Calculated properties

We ran r²SCAN+rVV10 on ordered W₅Ge₀.₅Si₂.₅ [Fmm2, No. 42] (uniaxially strained by +3.6% along [010], zero transverse strain) and found that its density of states within about 0.4 eV of the Fermi energy is 0.541 states/eV per atom.
We ran GGA-PBEsol on ordered Ge₀.₂₅Si₀.₇₅O₂ [C2, No. 5] (uniaxial strain ∥ [100]: -1.6%) and found that its lattice parameter a is 6.965 Å, its cell parameter along the b axis is 7.086 Å, its cell length c is 6.970 Å, its ρ is 2.750 g/cm3, its average nearest-neighbor distance ⟨dNN⟩ is 1.645 Å and its distance from oxygen to the closest atom in its first coordination shell is 1.630 Å.